Simulation summary

trigonal strontium tungsten fluoride (SrWF6) (P312)
functional: PET-OMat-S (machine-learned potential)
bulk modulus B: 27 GPa

orthorhombic Sc3SiTe2 (Immm)
functional: PBEsol
bulk modulus B: 73 GPa

cubic Hf-Rh-Ni-Sn compound HfRhNiSn (F-43m)
functional: r2SCAN
bulk modulus B: 181 GPa

trigonal titanium tin tantalum selenide (TiSnTaSe6) (P3m1)
functional: rVV10
bulk modulus B: 38 GPa

tetragonal BiSeO (I4/mmm)
functional: PBEsol
bulk modulus B: 77 GPa

cubic Cs3OI (Pm-3m)
functional: SevenNet-0 (machine-learned potential)
bulk modulus B: 14 GPa

rhombohedral barium calcium bismuth bromide (BaCaBiBr) (R-3m)
functional: PBEsol
bulk modulus B: 29 GPa

orthorhombic hafnium molybdenum silicide (Hf3MoSi2) (Cmmm)
functional: PBEsol
bulk modulus B: 160 GPa

triclinic Sb3AsO4F4 (P1)
functional: HSE06+D3(BJ)
remark: doubtful: it relaxed to a cell whose proportions differ from the given one's by over 8%
bulk modulus B: 12 GPa

rhombohedral Pb2Ge2SeTe3 (R-3m)
functional: PBEsol
bulk modulus B: 51 GPa

AuZnGaSe3 (Cm)
functional: PET-MAD-S 1.6 (machine-learned potential)
bulk modulus B: 53 GPa

tetragonal BeHgGeTe4 (I-4)
functional: SevenNet-0 (machine-learned potential)
bulk modulus B: 27 GPa

rhombohedral LaAuSeTe (R-3m)
functional: SevenNet-l3i5 (machine-learned potential)
bulk modulus B: 34 GPa

tetragonal La-In-Ag-Zn compound La6InAgZn4 (I4/mmm)
functional: PBEsol
bulk modulus B: 53 GPa

tetragonal strontium magnesium fluoride (SrMgF4) (I41/a)
functional: HSE06
remark: doubtful: the cell is unstable against strain in DFT
bulk modulus B: 62 GPa

cubic molybdenum aluminum germanide (Mo6AlGe) (Pm-3)
functional: r2SCAN
bulk modulus B: 246 GPa

stannite Ag2CdGeSe4 (I-42m)
functional: PBEsol
bulk modulus B: 56 GPa

orthorhombic Ta-Ir-Co compound Ta2IrCo5 (Amm2)
functional: PBEsol
bulk modulus B: 287 GPa

Cu2GeSSe2 (Cmc21)
functional: PET-OMat-S (machine-learned potential)
bulk modulus B: 63 GPa

NaAlS2 (R-3m)
functional: MACE-MPA-0 (machine-learned potential)
bulk modulus B: 60 GPa

trigonal strontium cadmium oxide (Sr2CdO3) (P-3m1)
functional: PET-OMAD-S (machine-learned potential)
bulk modulus B: 108 GPa

trigonal barium strontium titanium oxide (Ba2SrTi3O9) (P3m1)
functional: rigid-ion Morse (force field)
remark: doubtful
bulk modulus B: 164 GPa

monoclinic AsSeCl (P21/m)
functional: LDA
bulk modulus B: 30 GPa

cubic cobalt tin silicide (CoSnSi) (F-43m)
functional: r2SCAN
bulk modulus B: 139 GPa